Within r²SCAN+rVV10, a Cl atom (bonded to Zr of the surface) of intact adsorbed Si2Cl6 on hydroxyl-covered monoclinic ZrO2(-111) with a bridging OH density of 4.5 × 10¹⁴ cm⁻² (surface coverage 0.75 nm⁻²) (remark: partly dissociated, with a bond stretched by over 18%; a bond of the surface opens) is found to have a bond length Cl-Zr (to the surface) of 2.66 Å and a height above the adsorbate-free surface's top heavy atom of 0.7 Å.
A Ga atom (neighbours O at 1.83, 1.86, 1.90 and 1.93 Å; nearest metal Ga at 2.95 Å; 3.47 Å from the defect) at interstitial H (charge +1; as a hydroxyl; nearest metals Ga at 2.4 Å, Ga at 2.5 Å, Ga at 2.9 Å, Ga at 3.1 Å and Zn at 3.3 Å) in amorphous Ga-Zn-O with Ga:Zn = 5:1 was studied in DFT-r2SCAN (remark: not checked against measurements; a learned potential made the glass; without the cell's charged background, about 0.2 eV higher per unit of positive charge; with the core hole its sign may differ), where its initial-state Ga 1s binding-energy shift (relative to its element's mean in the defect-free film) equals 0.76 eV and its initial-state Ga 1s binding-energy shift (relative to the same atom without the defect) equals 0.41 eV.
Within ωB97M-V//r²SCAN+rVV10, O3 on a Ge(100)-(2×1) slab whose dimers each hold one SH and one H, with all SH on the same side of the row (coverage 0.78 per nm², reacted: split into O2 (on Ge) and O (on Ge), 1 O-O bond opened) (remark: not checked against measurements; other products may be lower) is found to have a reactive adsorption energy from the gas (negative if exothermic) of -6.31 eV.
An O atom (neighbours Ga at 1.87 Å (which has 4 O), Ga at 1.88 Å (4 O), Ga at 1.92 Å (4 O); 2.9 Å from the defect) at an O vacancy (charge 0; the missing O was bonded to 1 In and 2 Ga; nearest metals Ga at 1.6 Å, In at 1.7 Å, Ga at 2.8 Å, Ga at 3.2 Å and Ga at 3.6 Å) in amorphous In-Ga-Zn-O (In:Ga:Zn = 2:3:1) (1 eV broadening applied, energy calibrant: measured ZnO peak) was studied in r²SCAN with half a core hole (remark: such values missed their lab check; a learned potential made the glass; includes a lasting rearrangement of the glass), where its onset of the O K-edge absorption (where the cross-section reaches 0.25 Mb) equals 533.30 eV, its centroid of the O K-edge absorption (over 528 to 548 eV) equals 538.98 eV, its peak energy of the O K-edge absorption (1st of 2 peaks) equals 535.9 eV and its peak energy of the O K-edge absorption (2nd of 2 peaks) equals 537.8 eV.
a 5-atom Fe nanocluster on the clean (10-10) face of wurtzite-type ZnO (most favorable adsorption geometry found, cluster unreacted with the surface) was studied in r²SCAN+rVV10 (remark: this method missed its lab check), where its binding energy per atom against isolated adatoms (positive if bound) equals 0.70 eV, its energy to detach one atom as an isolated adatom equals 1.13 eV, its energy per atom relative to the bulk metal equals 1.56 eV and its binding energy per atom against free atoms (positive if bound) equals 3.33 eV.
Within r²SCAN-D4//ωB97X-D3(BJ), the gas-phase reaction Ir(Me-amd)(CO)2 + Cl → Ir(CH3NC(CH3)NCH2)(CO)2 + HCl (Me-amd: N,N'-dimethylacetamidinate) (remark: the same calculation in ωB97M-V missed its lab check on activation energies; the saddle lies below the separated products) is found to have an activation enthalpy at 298 K (from separated reactants, doublet path) of -93.1 kJ/mol.
Sc-N bond breaking by H3PO4(aq) in ScN modeled as a Sc(OH)F(H2O)-NHSc(OH)2(H2O) cluster (pathway with the entering group first bound to the metal, at 1 M etchant with 3 more explicit waters) was studied in r²SCAN-D4/SMD//B3LYP-D4 (remark: this method missed its lab check; the change with temperature is unreliable; the metal has fewer neighbors than in many solids, so may react far more easily than its film; the metal may hold too few waters; ωB97M-V's barriers on metals are below measured ones; forms with a further bridge, which can be much lower, were left out), where its log10 of the Eyring rate per bond in s⁻¹ (80 °C, 1 mol/L of etchant) equals 5.8 and its log10 of the Eyring rate per bond in s⁻¹ (160 °C, 1 mol/L of etchant) equals 7.1.
A vanadium-on-Al substitution in sapphire (aluminum oxide) (charge -1, spin 3/2, about C3 symmetry, nucleus: Al with 6 O at 1.81 to 1.98 Å, 3.52 Å from the atom with the most spin, mean of 3 alike) was studied in PBEsol on HSE06 geometries (remark: the isotropic part lacks core polarization), where its isotropic ²⁷Al hyperfine coupling a equals 4.98 MHz and its axial ²⁷Al hyperfine coupling b (A∥ = a + 2b) equals 0.56 MHz.
A complex of a Li-on-Ga substitution and a S-on-O substitution (Li_Ga–S_O) in monoclinic gallium(III) oxide (charge +1, spin 1/2, on the Ga site with 4 O at a mean 1.84 Å and the O site with 3 Ga at a mean 1.91 Å, about C1 symmetry, nucleus: O with 3 Ga at 1.84 to 1.97 Å, 2.78 Å from the atom with the most spin) was studied in r²SCAN on HSE06 geometries (remark: this charge is never the stable one; in a test radical the isotropic part was over 25% off the all-electron value), where its isotropic ¹⁷O hyperfine coupling a equals -38.2 MHz and its axial ¹⁷O hyperfine coupling b (A∥ = a + 2b) equals -14.4 MHz.
Within PBEsol + harmonic transition-state theory on rescaled r²SCAN geometries and vibrations, Br_i migration in rhodium aluminide (Pm-3m, #221) (in 1 bar HBr + 1 bar H2, dilute limit assumed, compound phases excluded) (remark: not checked against measurements; the small cell strains the interstitial, raising its energy; the small cell strains the saddle, raising its energy) is found to have a log10 of the permeability in atoms/(m s) (100 °C) of -118.0, a log10 of the permeability in atoms/(m s) (400 °C) of -57.9 and a log10 of the permeability in atoms/(m s) (800 °C) of -29.9.
Within ωB97M-V/SMD//B3LYP-D4, the B-O bond of B(OH)F-OSi(OH)3 (model cluster of borosilicate glass) cleaved in water by HF with added HCl (associative reaction path, 1 M etchant as a preformed complex, 3 added explicit waters) (remark: this method missed its lab check; no saddle was found, so a constrained structure stands in for it) is found to have an electronic energy of the third transition state relative to the separated reactants (B-O breaks and H transfer) of -54.1 kJ/mol.
A complex of a F-on-O substitution and a Ge-on-La substitution (F_O–Ge_La) in hexagonal lanthana (P-3m1, #164) (charge -1, spin 1/2, on the O site with 4 La at a mean 2.39 Å, about C1 symmetry, nucleus: O with 3 La at 2.25 to 2.34 Å, 2.65 Å from the atom with the most spin) was studied in r²SCAN on HSE06 geometries (remark: this charge is never the stable one), where its quadrupole coupling eQVzz/h of ¹⁷O equals -1.34 MHz and its net spin on the atom (in its Voronoi cell) equals 0.052 electrons.
Within LAK on r²SCAN geometries, an In atom (bonded to 4 O at 2.04 to 2.08 Å) in amorphous In-Zn oxide (In:Zn = 1:3) (defect-free, quenched sample 7) (remark: such values missed their lab check, which had only other elements; a learned potential made the glass) is found to have a quadrupole coupling C_Q of ¹¹⁵In of -181 MHz.
Within DFT (LDA), HfO2:La (6.25 cat%) in the monoclinic P21/c phase with compensating V_O on 1.56% of sites (film constrained in plane to the (001) net of the polar phase, biaxially strained by -2%, own lowest-energy orientation, alloy modeled by one Hf30La2O63 SQS) (remark: not checked against measurements) is found to have an energy relative to the polar Pca21 film of -10.7 meV per formula unit.
Mg and Hf co-doped wurtzite GaN (16.7% and 16.7% of cation sites, respectively) ((0001) film, biaxial strain ε = 0%, one quasi-random cation arrangement in a Ga32Mg8Hf8N48 cell) was studied in DFT-r2SCAN (remark: not checked against measurements), where its electromechanical coupling kt² equals 8.0 %.
Within DFT-r2SCAN, an O atom (bonded to 2 In and 2 Zn; 3.57 Å from the defect) at an O vacancy (charge 0; the missing O was bonded to 3 In; nearest metals In at 1.9 Å, In at 2.0 Å, In at 2.6 Å, Ga at 2.7 Å and Ga at 3.2 Å) in amorphous In-Ga-Zn-O (In:Ga:Zn = 2:1:3) (remark: not checked against measurements; a learned potential made the glass; with the core hole its sign may differ) is found to have an initial-state O 1s binding-energy shift (relative to its element's mean in the defect-free film) of -0.34 eV and an initial-state O 1s binding-energy shift (relative to the same atom without the defect) of -0.12 eV.
An O atom (bonded to 2 In and 1 Ga; to 3 In and 1 Ga without the defect; 3.72 Å from the defect) at interstitial H (charge +1; as a hydroxyl; nearest metals In at 2.6 Å, Ga at 2.6 Å, In at 2.7 Å, In at 2.8 Å and In at 3.5 Å) in amorphous In-Ga-O with In:Ga = 2:1 was studied in LAK on r²SCAN geometries (remark: such values missed their lab check; a learned potential made the glass), where its quadrupole coupling C_Q of ¹⁷O equals 3.81 MHz.
Within DD-PBE0 on HSE06 geometries, F on O's site next to Sc on Hf's site in HfZrO4 (Pc) (polar orthorhombic phase, Hf and Zr in alternate (001) planes, charge +1, spin 1/2, on the O site with 2 Hf and 1 Zr at a mean 2.11 Å, about C1 symmetry, nucleus: Hf with 7 O at 2.02 to 2.26 Å, 3.18 Å from the atom with the most spin) (remark: a lower, rearranged state exists) is found to have a net spin on the atom (in its Voronoi cell) of -0.004 electrons.
Within PBEsol on r²SCAN+rVV10 geometries, a shorted capacitor of tetragonal (P4mm) BaTiO3 (001) between Pt(001) electrodes (25 cation planes thick, ending in BaO, fcc Pt strained to fit the film, abrupt single-domain model) (remark: the same calculation in HSE06 missed its lab check) is found to have an electron barrier (interface that the polarization points away from) of 0.46 eV, an electron barrier (interface that the polarization points toward) of 0.90 eV, a hole barrier (interface that the polarization points away from) of 1.37 eV and a hole barrier (interface that the polarization points toward) of 0.93 eV.
Ti on Al's site in RuAl (Pm-3m) (CsCl type structure, 108-site supercell) was studied in DFT-r2SCAN (remark: not checked against measurements), where its site preference energy (by which it's more stable than Ti on Ru's site, in the Ru-rich limit) equals 2.06 eV.
Ga solute at the fcc Cu Σ5 (001) twist grain boundary (Cu substitutional site, 1.1 Å off the boundary plane, 1 solute/0.64 nm²) was studied in DFT-r2SCAN (remark: this method missed its lab check), where its segregation energy from a substitutional site in bulk Cu (negative if bound) equals -0.12 eV.
the loss of one H atom from adsorbed CH3C(CH3)NH to the Hf/N-terminated HfN(100) surface, leaving CH3C(CH2)NH* and H* was studied in rev-vdW-DF2 (remark: the barrier may be far too high, as the path may not begin at the reactant's lowest pose), where its C-H distance in the transition state (breaking bond) equals 1.59 Å, its magnitude of the transition state's imaginary frequency (rigid slab) equals 974 cm-1, its net Bader charge on the adsorbate in the transition state equals -0.84 e and its zero-point correction to the forward barrier equals -0.12 eV.
polar orthorhombic Hf0.25Zr0.75O2 with Ti substituting for 6.25% of the cations (no applied stress, one SQS realization with cell contents Zr23Hf7Ti2O64) was studied in HSE06 on r²SCAN+rVV10 geometries (remark: not checked against measurements), where its calculated band gap (counting any defect levels) equals 4.68 eV.
the reaction Ni(CH2CHCH2)(Cp)* → Ni(CH2CHCH)(Cp)* + H* on Ni-terminated δ-Ni2Si(100) (axes b < a < c) precovered with 22.9 Ni per nm² (1.05 nm² cell) was studied in rev-vdW-DF2 (remark: the barrier may be too high, as the path starts above the reactants' lowest state; the program warned about an electronic state), where its C-H distance in the transition state (breaking bond) equals 1.54 Å, its magnitude of the transition state's imaginary frequency (rigid slab) equals 876 cm-1, its net Bader charge on the adsorbate in the transition state equals -0.77 e and its zero-point correction to the forward barrier equals -0.16 eV.
Within unimolecular rate theory on ωB97M(2)//PBE0-D3(BJ), gaseous CH3C(CH2)CH3 (10 Pa in N2 diluent (100 Pa)) (remark: the same calculation in ωB97M-V missed its lab check on main-group rates; faster routes may be missing) is found to have a log10 of an upper bound on the total one-step unimolecular decomposition rate in s⁻¹ (100 °C) of -35.3, a log10 of an upper bound on the total one-step unimolecular decomposition rate in s⁻¹ (200 °C) of -24.3, a log10 of an upper bound on the total one-step unimolecular decomposition rate in s⁻¹ (300 °C) of -17.0 and a log10 of an upper bound on the total one-step unimolecular decomposition rate in s⁻¹ (400 °C) of -11.9.
The reaction Si-O + HF → Si-F + H-O of one molecule with one Si-O bond in CaMgSi2O6 in the amorphous state (before the reactant molecule is introduced, at a 1.65 Å bond chosen as representative, target Si bound to 4 O, leaving-group O shared by 2 Si with a bridging angle of 121°) was studied in r²SCAN+rVV10 (remark: a learned potential made the glass), where its Bader charge of the attacked Si equals 3.23 e and its Bader charge of the leaving O equals -1.66 e.
Within DFT-HSE06, Cu on Ga's site in CuAu-I ordered InGaAs2 (P-4m2) (net spin 1 μB at charge -1 and 0 μB at charge -2) is found to have a mass-weighted displacement ΔQ between the charge states (-1/-2) of 2.27 amu^½ Å and a largest displacement of an atom between the charge states (-1/-2) of 0.07 Å.
Cu in place of one Si atom in the top plane of the Si/Ti-terminated TiSi(210) surface (axes b < c < a) was studied in rev-vdW-DF2, where its height of Cu above the clean surface's top atoms equals -0.06 Å, its displacement of Cu from the lattice site equals 0.06 Å, its distance from Cu to the nearest Si equals 2.35 Å, its distance from Cu to the nearest Ti equals 2.58 Å, its Bader charge of Cu equals -0.90 e and its largest displacement of a host atom equals 0.06 Å.
Within DFT-r2SCAN, a Ga atom (bonded to 4 O and 1 H; to 5 O without the defect; 1.90 Å from the defect) at an O vacancy holding two H (charge +2; as one H on metal and a hydroxyl; the missing O was bonded to 2 Ga and 1 Zn; nearest metals Ga at 1.8 Å, Ga at 1.9 Å, Zn at 2.6 Å, Ga at 2.9 Å and Ga at 3.7 Å) in amorphous In-Ga-Zn-O (In:Ga:Zn = 1:4:1) (remark: not checked against measurements; a learned potential made the glass; without the cell's charged background, about 0.2 eV higher per unit of positive charge; with the core hole its sign may differ) is found to have an initial-state Ga 1s binding-energy shift (relative to its element's mean in the defect-free film) of 0.76 eV and an initial-state Ga 1s binding-energy shift (relative to the same atom without the defect) of 0.63 eV.
Within LC-ωPBE-D3(BJ)/SMD//B3LYP-D4, the reaction of the SiO2 model cluster Si(OSiH3)(OH)F-OSiH3 with two molecules of HF in water that breaks the Si–O bond (3 more waters included explicitly, 1 mol dm⁻³ etchant with its components already associated, proceeds associatively, not by the lowest path found) (remark: this method missed its lab check) is found to have a Gibbs energy barrier at 25 °C (largest rise from the reactants or any minimum reached first) of 52.1 kJ/mol.
Within TASK on r²SCAN geometries, rutile GeO2 (P42/mnm) with H on 2.08% of the O sites (1.5×10²¹ cm⁻³) (periodic array of neutral dopants, at the undoped r2SCAN lattice, no spin-orbit coupling) (remark: not checked against measurements; dopant states pin the Fermi level, so the carrier count is an estimate) is found to have a shift of the valence band edge on doping (aligned at the host's cores) of -0.067 eV, a spectral weight kept by the valence band edge of 96 %, a share of the valence band edge on H of 0.0 %, a shift of the conduction band edge on doping (aligned at the host's cores) of 0.187 eV, a spectral weight kept by the conduction band edge of 95 % and a share of the conduction band edge on H of 1.3 %.
The reaction O-SiH2(NHtBu)* + iPrOH → O-SiH2(OiPr)* + tBuNH2 (co-reactant's ligand exchange; following O-H* + SiH2(NHtBu)2 → O-SiH2(NHtBu)* + tBuNH2; the grafted Si is bonded to one O of the surface) on OH-terminated α-cristobalite SiO2(101) with 4.9 OH nm⁻² as single silanols (periodic cell with a 1.63 nm² cross section) was studied in r²SCAN+rVV10, where its highest occupied level of the slab (after the step, with any gaseous product gone, relative to vacuum) equals -7.45 eV, its lowest unoccupied level of the slab (after the step, with any gaseous product gone, relative to vacuum) equals -0.99 eV and its change in the cell's outward dipole (after the step, with any gaseous product gone, from the surface before the step) equals 0.17 e Å.